Calculated properties

Task: estimate the WC result for Ca6HfS8 (Fm-3m) (remark: doubtful: it includes the strain energy of another functional's geometry).
Answer: formation energy -2.12 eV/atom